Compound, Symmetry, System, Theory, Result
Ba2Ca(BO3)2, C2/m, -, r2SCAN meta-GGA, mean Ba on-site force constant 103 N/m; mean Ca on-site force constant 164 N/m; mean B on-site force constant 594 N/m; mean O on-site force constant 279 N/m
SrAu2S2, No. 141, absolute temperature 300 K, r2SCAN+rVV10, size of cubic forces relative to harmonic forces in per cent for classical thermal motion 24; percentage share of four-phonon interactions in the scattering of heat-conducting phonons 25; Wigner coherence term as a percentage of total κ_L 8